ScY (R-3m) by PET-OMat-S (machine-learned potential) → volume 28.3 Å³ per atom
SbGa3Al2N6 (Cm) by PBE → calculated smallest direct gap 0.618 eV
VOCl, sheet by PBEsol → calculated band gap 0.00 eV
Sn2NF4Cl (Pmmm) by LDA (remark: doubtful; without LO-TO splitting) → highest zone-center phonon 784 cm⁻¹
In2O3 (R-3) by PBEsol → density 6.837 g/cm³, mean distance to the nearest neighbour 2.124 Å, lattice constant a 5.549 Å, lattice constant c 15.17 Å, mean distance from the In site to its 6 nearest neighbours 2.202 Å; vs measured: In2O3 (bcc, Ia-3): density = 7.18 g/cm³
KBaI3 (R-3) by r2SCAN → electron effective mass 0.36 electron masses
CaSe2 (I4/mmm) by PBE+D4 → volume 25.9 Å³ per atom
potassium tantalum niobium oxide K2TaNbO6 (Pm), -4.5% biaxial strain in the (001) plane by PBEsol → lattice constant a 3.826 Å, lattice constant b 3.801 Å, lattice constant c 9.127 Å, density 5.607 g/cm³, mean distance to the nearest neighbour 2.045 Å, shortest distance from K to its first shell of neighbours 2.710 Å
SiO2 (P6222) by PBE+D3 → energy relative to the P3221 structure 16.04 meV/atom
strontium rhenium chromium oxide Sr3ReCrO7 (I4mm) by PBE+U → largest spin moment on one atom 2.850 μB
scandium ruthenium phosphide ScRuP (P-62m), +1% biaxial strain in the (0001) plane by PBE → strain normal to the (0001) plane -0.736 %
lithium niobium selenide Li2NbSe2 (P-4m2), +0.8% biaxial strain in the (001) plane by r2SCAN → strain normal to the (001) plane -0.709 %